## RbGe3TaO9 [P-6c2], neutral Ge vacancy, Ge-rich
r2SCAN results
defect formation energy: 9.3 eV

## orthorhombic Sr2ScGaO5, neutral Ga monovacancy, Ga-rich regime
r2SCAN results
defect formation energy: 7.6 eV

## ZrPt [Cmcm], neutral Zr monovacancy, Zr-rich regime
r2SCAN results
defect formation energy: 4.0 eV

## La2OSeF2 [R-3m], neutral Se vacancy, Se-rich
r2SCAN results
defect formation energy: 5.0 eV

## calcium diphosphate (Ca2P2O7) [P2_1/c], neutral O monovacancy, Wyckoff position 4e at (0.33, 0.59, 0.57), O-rich limit
r2SCAN results
defect formation energy: 4.1 eV

## Ta9VO25 [I-4], neutral Ta vacancy, site 8g at 0.12 0.68 1.0, Ta-rich
r2SCAN results
defect formation energy: 14.9 eV

## Ag2Ta4O11 [R-3c], neutral Ag monovacancy, Ag-rich regime
r2SCAN results
defect formation energy: 1.2 eV

## Mg9Si5 [P63/m], neutral Mg vacancy, site 6h at 0.35 0.07 0.25, Mg-rich
r2SCAN results
defect formation energy: 1.0 eV

## SnSeS [P6_3mc], neutral S monovacancy, S-rich regime
r2SCAN+rVV10 results
defect formation energy: 2.0 eV

## dhcp La [P63/mmc], neutral La vacancy, site 2a at 0 0 0, La-rich
r2SCAN results
defect formation energy: 1.5 eV

## Mg2HgZn2Se5 [I-4m2], neutral Se monovacancy, Wyckoff position 4f at (0, 0.5, 0.06), in the Se-rich limit
r2SCAN+rVV10 results
defect formation energy: 2.0 eV

## Mg3Nb2O8 [Cmce], neutral Nb monovacancy, Nb-rich regime
r2SCAN results
defect formation energy: 14.0 eV

## 3R-molybdenum diselenide, neutral Mo monovacancy, Mo-rich regime
r2SCAN+rVV10 results
defect formation energy: 6.1 eV

## La3Mg2Au3Tl [Amm2], neutral Au monovacancy, lattice site 2a (0 0 0.61), μ_Au at the Au-rich limit
r2SCAN results
defect formation energy: 2.0 eV

## ScGaO3 [C2/c], neutral O monovacancy, 8f (0.14, 0.42, 0.61), under oxygen-rich growth conditions
r2SCAN results
defect formation energy: 4.8 eV

## β-germanium disulfide [P2_1/c], neutral Ge monovacancy, Wyckoff position 4e at (0.33, 0.15, 0.72), Ge-rich limit
r2SCAN+rVV10 results
defect formation energy: 2.3 eV

## alpha-boron trioxide [P3_121], neutral B monovacancy, B-rich regime
r2SCAN results
defect formation energy: 10.1 eV

## ThCr2Si2-type SrRh2As2, neutral Sr monovacancy, Sr-rich regime
r2SCAN results
defect formation energy: 2.4 eV

## pentavanadium octasulfide (V5S8) [C2/m], neutral S monovacancy, S-rich chemical potentials, position 4i, (x, y, z) = (0.01, 0, 0.32)
r2SCAN results
defect formation energy: 2.5 eV

## Sr2AuN [Cmcm], neutral Au monovacancy, Au-rich regime
r2SCAN results
defect formation energy: 0.7 eV

## AgZn2AlSe4 [I-42m], neutral Al monovacancy, Al-rich regime
r2SCAN results
defect formation energy: 4.8 eV

## calcium pyroniobate (Ca2Nb2O7) [P2_1], neutral Ca monovacancy, lattice site 2a (0.23 0.42 0.41), μ_Ca at the Ca-rich limit
r2SCAN results
defect formation energy: 9.5 eV

## Zr4AgC3 [P6_3/mmc], neutral Ag monovacancy, Ag-rich regime
r2SCAN results
defect formation energy: 1.0 eV

## Al2SiO5 [Pnnm], neutral Al monovacancy, Wyckoff position 4e at (0, 0, 0.24), Al-rich limit
r2SCAN results
defect formation energy: 12.9 eV

## Sr5In3 [I4/mcm], neutral In vacancy, site 8h at 0.39 0.89 0, In-rich
r2SCAN results
defect formation energy: 1.2 eV

## barium yttrium oxide (BaY2O4) [Pnma], neutral Ba monovacancy, Ba-rich regime
r2SCAN results
defect formation energy: 7.9 eV

## LiMnSc4S8 [Cm], neutral Sc monovacancy, lattice site 2a (0.76 0 0.27), μ_Sc at the Sc-rich limit
r2SCAN results
defect formation energy: 6.5 eV

## GdMg2 [Fd-3m], neutral Mg vacancy, Mg-rich
r2SCAN results
defect formation energy: 1.3 eV

## AuAl [P2_1/m], neutral Al monovacancy, Wyckoff position 2e at (0.55, 0.25, 0.32), Al-rich limit
r2SCAN results
defect formation energy: 1.1 eV

## strontium selenate (SrSeO4) [P2_1/c], neutral O monovacancy, Wyckoff position 4e at (0.41, 0.22, 0.12), O-rich limit
r2SCAN results
defect formation energy: 1.1 eV

## Sc2Au2Sn [P4/mbm], neutral Au vacancy, Au-rich
r2SCAN results
remark: Another defect let the crystal relax to a form that is 11 meV per atom lower, so the crystal is unstable at 0 K, and these numbers are for the undistorted form
defect formation energy: 1.4 eV

## MgAl2Si2 [P-3m1], neutral Al monovacancy, Al-rich regime
r2SCAN results
defect formation energy: 1.6 eV